Simulation summary

Crystal & Space group & System & Functional & Result \\
\hline
BaCu2O2 & I41/amd, #141 & rhenium on the copper site (Re_Cu), site fraction 1/12 & DFT (r2SCAN) & lattice constant a 5.760 Å; lattice constant c 10.06 Å; mean distance from the doped site to its 2 nearest neighbours 1.826 Å; change in volume per atom 1.362 % \\
PtPd3 (11-20) & P-6m2, #187 & thickness t = 5.5 Å & DFT (r2SCAN) & computed band gap 0.0 eV \\